DFT-PBEsol gives In substituting for Ge in a sheet of GeSc2Te4 (1 in 4) an a of 4.113 Å, a separation of the outermost nuclei along the surface normal of 10.39 Å, a ⟨d⟩ from the doped site to its 6 NNs of 3.035 Å and a ΔA_atom/A_atom of 0.210 %.
DFT-PBE gives a tetragonal Ti2Zr2HfN5(1 1 0) slab (space group I4/mmm) (film 6.7 angstroms in thickness) an average nearest-neighbor distance of 2.149 Å, a slab thickness d between the centres of the outermost atoms of 4.711 Å and a minimum nearest-neighbour distance of 2.004 Å.
DFT-PBE predicts that a matlockite-type SrFBr(1 0 0) slab (space group P4/nmm) (film 8.4 angstroms in thickness) (remark: doubtful: it includes the strain energy of another functional's geometry) has a surface energy γ of 0.42 J/m^2.
MACE-MPA-0+D3(BJ) (machine-learned potential) gives monoclinic Ga3Al5In2N10 (space group Pm) an average volume per atom of 9.5 A^3/atom.
DFT-PBEsol gives a fluorite EuF2(1 1 1) slab (film 10.0 angstroms in thickness) (remark: doubtful) an E_vac − EF of 1.80 eV.
DFT-PBE gives Sb substituting for P (3-fold site) in MoNiP (space group P-62m) (1 in 9) a substitution energy E_sub of 2.90 eV.
DFT-PBEsol gives cubic W3Ti (space group Fm-3m) an electronic density of states near the Fermi level (within about 0.4 eV) of 0.743 states/eV per atom and a mixing energy relative to W and Ti in the Im-3m structure of -100.8 meV atom⁻¹.
DFT-r2SCAN predicts that an orthorhombic NiPtSi2(1 0 0) slab (space group Pmn2_1) (film 7.0 angstroms in thickness) has an E_vac − EF of 4.93 eV.